DFT results

NaLi4GaS4 (space group I-4, no. 82) by HSEsol → calculated least direct gap 3.86 eV, density 2.25 g/cm³
Ba2PbUO6 (space group Fm-3m, no. 225) by HSE06 → calculated least direct gap 2.58 eV